Computed values

amorphous InGaZnO4 quenched at 3 K/ps, Ga atom (bonded to 4 O; 3.56 Å from the defect) at an O vacancy holding two H (charge +2; as one H on metal and a hydroxyl; the missing O was bonded to 2 In and 1 Zn; nearest metals In at 2.1 Å, Zn at 2.1 Å, In at 2.2 Å, Ga at 2.9 Å and Zn at 3.4 Å)
functional: LAK on r2SCAN geometries
remark: such values missed their lab check; a learned potential made the glass
NQCC C_Q for Ga-71: 20.7 MHz

gaseous SiH(OEt)3⁺, doublet, cation of: triethoxysilane
functional: ωB97X-D3(BJ)
maximum O-Si-O angle: 115 degrees

intermetallic Al2Ti (space group Cmmm, No. 65), Al self-interstitial, cell chosen so that a < b
functional: r2SCAN + defect scattering theory
remark: not checked against measurements; a host atom left its site as it relaxed; another form has nearly the same energy
direction-averaged residual resistivity per atomic percent in the dilute limit: 16.1 μΩ cm per at.%
specific residual resistivity along the a axis (dilute limit): 10.3 μΩ cm per at.%
specific residual resistivity along the b axis (dilute limit): 14.4 μΩ cm per at.%
out-of-plane (c-axis) residual resistivity per at.%, dilute limit: 23.5 μΩ cm per at.%

Al(CH3)Cp adsorbed on Al/Rh-terminated RhAl(110)
functional: r2SCAN+rVV10//rev-vdW-DF2
remark: the same calculation in rev-vdW-DF2 missed its lab check
formation energy with Al(s), CH4(g) and H2(g) as reference states: 4.37 eV

tetragonal TiIr, r²SCAN geometry
functional: r2SCAN+SOC + Boltzmann transport with a constant mean free path
remark: not checked against measurements; the lattice has imaginary phonons at 295 K in one or more functionals
orbital magnetoresistance with the field perpendicular to the current (three-axis average, field × mean free path = 100 T nm): 0.33 %
orbital magnetoresistance with the field perpendicular to the current (three-axis average, field × mean free path = 1000 T nm): 18 %
longitudinal Lorentz-force magnetoresistance Δρ/ρ_0 (three-axis mean, B × mean free path = 100 T nm): 0.089 %
longitudinal Lorentz-force magnetoresistance Δρ/ρ_0 (three-axis mean, B × mean free path = 1000 T nm): 3.6 %

single Zr adatom on freestanding single-layer h-BN with an B-centred tetravacancy (central B and its three neighbours removed)
functional: HSE06+rVV10 on r2SCAN+rVV10 geometries
remark: the same calculation in r2SCAN+rVV10 missed its lab check
binding strength at the deepest site, measured from the isolated atom (positive if bound): 3.92 eV
lowest-energy-site energy with respect to an adatom on the pristine monolayer: -2.81 eV

H-transfer step from adsorbed CCHCHCHCCH2CH2CO to the Rh(211) surface, CCHCHCHCCH2CH2CO* → CCHCHCHCCHCH2CO* + H*
functional: rev-vdW-DF2
remark: this method missed its lab check
forward activation barrier from the adsorbed reactant: 0.43 eV

amorphous Ga-Zn-O with Ga:Zn = 1:5, O atom (bonded to 4 Zn; 3.01 Å from the defect) at an O vacancy (charge 0; the missing O was bonded to 4 Zn; nearest metals Zn at 1.5 Å, Zn at 1.7 Å, Zn at 2.0 Å, Zn at 2.1 Å and Zn at 2.8 Å)
functional: HSE06 on r2SCAN geometries
remark: such values missed their lab check; a learned potential made the glass
C_Q (e²qQ/h) of ¹⁷O: 2.34 MHz

perovskite SrTiO3 with 1 Y for Ti and 1 interstitial H in 8 formula units, lowest arrangement found, stress-free, space group P1, pseudocubic axes a ≤ b ≤ c
functional: LDA
remark: not checked against measurements; the cell is polar, so this may be a frozen ferroelectric's response; omits the quantum motion that keeps real SrTiO3 non-polar; includes local shifts around the defects
ionic polarization calculated from formal charges: 19.9 μC/cm2

Pca2₁ HfO2:N (6.25% anion-site substitution, 3.12% of O sites vacant for charge compensation), Hf32O58N4 cell, zero applied stress, homogeneous P reversal with polar → spacer and spacer → polar layer transformation
functional: HSE06 on r2SCAN+rVV10 geometries
remark: not checked against measurements
switching barrier E_b: 55.1 meV per formula unit

Cu (space group Fm-3m), Ti-S pair (Ti on Cu's site and S on Cu's site), 108-site supercell
functional: r²SCAN
remark: not checked against measurements; only an order of magnitude, with no vibrational entropy
equilibrium log₁₀[c_pair/(c_1 c_2)] in dilute solution at 100 °C (c_1 and c_2 for unpaired atoms, all concentrations per host atom): 5.9
equilibrium log₁₀[c_pair/(c_1 c_2)] in dilute solution at 400 °C (c_1 and c_2 for unpaired atoms, all concentrations per host atom): 3.8

wurtzite-type AlN with zinc substituted on 16.7% and vanadium on 8.33% of the cation sites, cell and ions relaxed to zero stress, single Al36Zn8V4N48 SQS cell
functional: r2SCAN+rVV10
remark: this method missed its lab check; the gap is narrow, which makes responses unsure
basal-plane high-frequency permittivity ε_∞,11, 3 ∥ c: 5.23
ε_∞ parallel to c: 5.60